DFT results

amorphous-phase InGaZnO4, Zn atom (neighbours O at 1.98, 2.03, 2.07, 2.13 and 2.25 Å; nearest metal Ga at 3.02 Å; 2.31 Å from the defect) at interstitial H (charge 0; as H on metal; nearest metals Zn at 1.8 Å, Zn at 2.3 Å, In at 3.2 Å, Ga at 3.2 Å and In at 3.3 Å)
functional: LAK on r2SCAN geometries
remark: a learned potential made the glass; the structure isn't a minimum in HSE06; this form is never the stable one in HSE06
s contribution to the local spin moment in the PAW sphere: -0.003 electrons
p-orbital spin population in the atom's PAW sphere: 0.000 electrons
local d spin magnetization in the PAW sphere: 0.012 electrons

nickel silicide (Ni3Si) (Pm-3m), Si_Ni–V_Ni defect complex
functional: DFT (r2SCAN)
remark: this method missed its lab check on diffusion in compounds; uses lower magnetic states in which it wasn't relaxed
effective energy of formation of the defect at 300 °C, stoichiometric crystal: 2.32 eV

gas-phase dissociative electron attachment e⁻ + BH3(SMe2) → BH2(SMe2)⁻ (as loosely held pieces) + H
functional: r2SCAN-D4//ωB97X-D3(BJ)
remark: not checked against measurements
E_th (thermochemical, 0 K): 2.39 eV

4H-SiC (P63mc), interstitial O, 4H, q = -2, without phonon-carrier scattering, isotropic average
functional: r2SCAN + T-matrix and Boltzmann transport
remark: this method missed its lab check on dopants that give free carriers; the defect's scattering is probably a little low
κ_lat(300 K) at a defect concentration of 1×10¹⁷ cm⁻³: 428 W/m-K
phonon thermal conductivity at 300 K and a defect density of 1 × 10¹⁸ cm⁻³: 425 W/m-K
κ_L at 300 K with 1 × 10¹⁹ defects/cm³: 394 W/m-K
lattice thermal conductivity at 300 K for a defect concentration of 1 × 10²⁰ cm⁻³: 267 W/m-K
κ_ph (T = 300 K, n_def = 1 × 10²¹ cm⁻³): 114 W/m-K